Calculated properties

Formula; Symmetry; System; Theory; Remark; ΔE relative to the Cm configuration [meV/atom]
MgZnS2; P1; P1 atomic arrangement; HSEsol; doubtful: it includes the strain energy of another functional's geometry; 2.505